Simulation summary

Compound; Symmetry; Case; Theory; Remark; Result
gas-phase RuBr2(CO) fragmentation yielding RuBr2 and CO; -; -; B2GP-PLYP-D3(BJ)//ωB97X-D3(BJ); not checked against measurements; D_0 1.51 eV
a-In–Ga–Zn–O with cation ratio In:Ga:Zn = 10:1:1; -; "O atom (bonded to 3 In; 3.47 Å from the defect) at an O vacancy (charge +2; the missing O was bonded to 3 In; nearest metals In at 1.9 Å, In at 2.2 Å, In at 2.6 Å, In at 3.5 Å and In at 3.7 Å)"; LAK on r²SCAN geometries; "such values missed their lab check; a learned potential made the glass; the structure isn't a minimum in HSE06; includes a lasting rearrangement of the glass"; ¹⁷O C_Q 4.06 MHz
clean Si(001)-(2×1) surface; -; band of the rock of GeH3 bonded to Ge (2 modes per cell) at the reacting site after the step GeH4(g) → GeH3* + H* (at neighbouring atoms of two dimers in one row (bare Ge and bare Ge)), supercell cross-section 2.4 nm²; rev-vdW-DF2; "not checked against measurements; the product may have lower forms"; per-cell infrared absorption intensity for light polarized normal to the surface 0.6 km/mol
gas-phase electron-impact dissociative ionization AlH2Br + e⁻ → H⁺ + AlHBr + 2e⁻; -; -; PBE0-D3(BJ)//ωB97X-D3(BJ); not checked against measurements; thermochemical reaction threshold ΔE(0 K) 16.95 eV
3C-SiC; F-43m; Pt on C's site, charge +1, 1 unpaired electron; HSE06 (partly with r²SCAN force constants) + T-matrix; "not checked against measurements; the defect's scattering is probably a little low; a weak resonance can come from the cell's size; leaves out scattering by the defect's spin or reorientation; from a small supercell, whose images affect the defect strongly"; phonon-scattering resonance frequency f_res 2.6 THz
short-circuited LaNiO3(001)/wurtzite AlN(0001)/LaNiO3(001) capacitor with LaO-terminated electrodes; -; monodomain film of 8 cation layers, LaNiO3 in the cubic perovskite structure strained to match it, abrupt interfaces; r²SCAN+rVV10; "not checked against measurements; an electrode reconstructed; a band edge is near the Fermi level in r2SCAN+rVV10, so carriers may spill into the film"; "P_⊥ (E = 0, mid-film structure, vs. layered hexagonal) 119.7 μC/cm2; electric displacement at the centre of the film 109.0 μC/cm2"
gaseous Mo(NtBu)H; -; name: (tert-butylimido)hydridomolybdenum; CCSD(T)//ωB97X-D3(BJ); "not checked against measurements; a ground state's spin is unsure"; "adiabatic electron affinity EA_ad 0.93 eV; E(neutral) − E(anion) at the anion's equilibrium geometry 0.93 eV"
B1-phase ZnO with Mg occupying 66.7% of cation sites; -; cell and ions relaxed to zero stress, single Mg32Zn16O48 SQS cell; PBEsol; the same calculation in HSE06 missed its lab check; calculated VBM–CBM gap (counting any defect levels) 2.59 eV
InGaZnO4 in the amorphous phase; -; "H atom (neighbours Zn at 1.62 Å (which has 3 O), Zn at 1.75 Å (4 O); nearest O at 2.34 and 2.60 Å) at interstitial H (charge -1; as H on metal; nearest metals Zn at 1.6 Å, Zn at 1.8 Å, Ga at 2.6 Å, Zn at 2.7 Å and In at 3.2 Å)"; LAK on r²SCAN geometries; "such values missed their lab check, which had only other elements; a learned potential made the glass; usually not the lowest form at this charge"; "²H QCC (C_Q) 0.066 MHz; η (EFG) 0.36"
amorphous SiO2 with 1.4 free OH per nm²; -; "etch step (*O)2SiF2 + HCl(g) → (*O)SiClF2 + *OH (HCl breaking the Si-O back bond; once the site has reacted with 1 HF), at the Si that starts bonded to F at 1.58, F at 1.58, O at 1.59 and O at 1.60 Å, whose 1.60 Å bond breaks, 1.45 nm² cell"; r²SCAN+rVV10; "one patch of a glass that a learned potential made; one site of one small amorphous model; the surface is metastable, as it has a lower form"; "Si-Cl distance at the transition state (a bond that the reaction forms) 2.49 Å; O-H distance at the transition state (a bond that the reaction forms) 1.11 Å; scissile Cl–H bond length in the transition structure 1.65 Å; scissile Si–O bond length in the transition structure 1.72 Å; ν_imag(TS) (lower bound) 361 cm^-1"
K–Mo pair (neutral atoms, isolated); -; lowest-lying electronic state obtained; scalar-relativistic r²SCAN; -; "gap from the lowest to the next electron configuration found with the atoms 0.25 Å apart 0.32 eV; gap from the lowest to the next electron configuration found with the atoms 0.35 Å apart 0.39 eV; gap from the lowest to the next electron configuration found with the atoms 0.4 Å apart 0.75 eV; gap from the lowest to the next electron configuration found with the atoms 0.45 Å apart 0.25 eV; gap from the lowest to the next electron configuration found with the atoms 0.5 Å apart 0.97 eV; gap from the lowest to the next electron configuration found with the atoms 0.8 Å apart 0.01 eV"
MoOCl2* → MoCl2* + O* on Mo(321); -; -; rev-vdW-DF2; this method puts whole depositions too far uphill; surface reaction energy ΔE, each adsorbate in its own cell -0.48 eV
free-standing (-111) slab of monoclinic (P21/c) Hf0.5Zr0.5O2 with 5 cation layers; -; Hf and Zr occupying alternate planes, O adatoms in a peroxide configuration, 1 per side per 44 Å² surface cell; r²SCAN+rVV10; not checked against measurements; "mean cation–O bond length for 2-coordinate O on the lower-vacuum-level side 1.98 Å; avg. O Bader charge (bound to 2 cations, lower-E_vac face) -1.20 e; mean cation–O bond length for 3-coordinate O on the lower-vacuum-level side 2.10 Å; avg. O Bader charge (bound to 3 cations, lower-E_vac face) -1.31 e; mean cation–O bond length for 4-coordinate O on the lower-vacuum-level side 2.21 Å; avg. O Bader charge (bound to 4 cations, lower-E_vac face) -1.36 e"
a-In–Ga–Zn–O with cation ratio In:Ga:Zn = 1:2:1; -; "In atom (bonded to 5 O; 3.70 Å from the defect) at an O vacancy holding one H (charge +1; as H on metal; the missing O was bonded to 1 In, 2 Ga and 1 Zn; nearest metals Ga at 1.8 Å, Ga at 2.1 Å, In at 2.2 Å, Zn at 2.4 Å and Zn at 3.6 Å)"; r2SCAN; "such values missed their lab check, which had only other elements; a learned potential made the glass"; "quadrupole coupling constant C_Q of ¹¹⁵In 241 MHz; η (EFG) 0.45"
hydrolysis of the Si-Si bond in SiH2(OH)-SiH2OH (a cluster model of silicon) in aqueous solution; -; in neat water with 3 additional explicit waters, associative route; B3LYP-D4/C-PCM; this method missed its lab check; increase in Gibbs energy at 25 °C across the pair of points setting the barrier in ωB97M-V 112.3 kJ mol⁻¹
IrF* on O-precovered Ir(211), 11.0 O nm⁻²; -; cell cross-section 1.09 nm^2; RPBE//rev-vdW-DF2; "the same calculation in rev-vdW-DF2 missed its lab check on clean surfaces; the layer rearranges into a higher form than its reference, and a lower one may exist; the search may have missed a lower arrangement of the layer"; "ΔE_f (vs. Ir(s), HF(g), H2(g)) 1.69 eV; coverage-induced change in adsorption energy from the clean surface (positive if weaker) 1.85 eV"
rearranged form of amorphous Si3N4 with F and NH, after replacing 5.2 N per nm² by 3 F each; -; reaction N(surface) + 3 HF(g) → 3 F(surface) + NH3(g), 1.16 nm² cell; rev-vdW-DF2//r²SCAN+rVV10; "not checked against measurements; a rebuilt layer, which a real surface needn't reach; its edge-sharing tetrahedra may be unusually reactive; one patch of a glass that a learned potential made"; "cumulative average reaction energy up to this coverage, starting from zero -3.08 eV; ΔE_r averaged over the coverage interval starting at 3.4 nm⁻² and ending at this coverage -2.14 eV"
Mo3Al; Pm-3n; antisite disorder, long-range order parameter 0.89, where 1 is ordered and 0 random; PBEsol; -; "root mean square deviation (RMSD) of atomic positions from the lattice sites 0.02 Å; largest principal strain against the perfect crystal at equal volume (in any cell, uncertain by up to 2 points) 0.1 %"
In2O3 in the amorphous phase; -; "In atom (bonded to 5 O; 3.61 Å from the defect) at an O vacancy (charge +2; the missing O was bonded to 4 In; nearest metals In at 2.3 Å, In at 2.5 Å, In at 2.5 Å, In at 2.6 Å and In at 3.1 Å)"; LAK on r²SCAN geometries; "such values missed their lab check, which had only other elements; a learned potential made the glass"; quadrupole coupling constant C_Q of ¹¹⁵In -213 MHz
borophosphosilicate glass with a 3:2:14 molar ratio of boron to phosphorus to silicon (model composition Si28B6P4O75); -; reaction B-O + H2O → B-OH + H-O of one molecule with one B-O bond, one representative 1.35 Å B–O bond in a 142° B–O–Si linkage, with 3 O ligands on the attacked B and 1 B and 1 Si on the leaving O; transition-state theory on r²SCAN+rVV10; "not checked against measurements; the glass is a bond-switching model; may be several orders of magnitude too high; no tunnelling or back reaction"; "lg k at 25 °C (rate constant k in s⁻¹, reactant molecule already beside the bond) -8.3; log₁₀ of the pseudo-first-order rate constant per bond in s⁻¹, in equilibrium with gas at 1 bar and 25 °C -8.3"
a-HfO2 (6.7 OH/nm²); -; inhibitor layer of 1-hexyne (bound by BuCCH + OH* → C6H9* + H2O), simulation cell cross-section 1.19 nm²; HSE06-D3(BJ)//r²SCAN+rVV10; "r2SCAN+rVV10 missed its lab check on layers' densities and losses; one patch of a glass that a learned potential made; the full layer is unfavourable at 200 °C and 100 Pa"; "ΔE_rxn per added molecule, 4.2 → 5 nm⁻² 0.71 eV; ΔE_rxn per added molecule, 5 → 5.9 nm⁻² 1.04 eV"
TiSi2; Fddd; free-standing 1.7 nm thick (001) film, with a the shortest axis and c the longest, 8 atomic layers, with 5.1 H atoms/nm² adsorbed in an ordered layer on the top face; RPBE on rescaled r²SCAN geometries; -; density of states at the Fermi energy per conductor atom 0.440 states/(eV atom)
C15 Al2Ca; Fd-3m, #227; -; TASK; not checked against measurements; resistivity–mean free path product, constant-λ approximation 12.3 ×10⁻¹⁶ Ω m²
a-In–Ga–Zn–O with cation ratio In:Ga:Zn = 3:2:1; -; "O atom (bonded to 1 In and 2 Ga; 2.85 Å from the defect) at interstitial H (charge +1; as a hydroxyl; nearest metals Ga at 2.4 Å, Ga at 2.7 Å, In at 2.8 Å, Ga at 3.1 Å and Ga at 3.4 Å)"; r2SCAN; "such values missed their lab check; a learned potential made the glass"; "¹⁷O C_Q 6.03 MHz; η (EFG) 0.42"